First-principles data

Calculations on Sc6Zn2Cd3Si (#38) with r2SCAN yield a mean distance from Cd to its 8 nearest neighbours of 2.981 Å.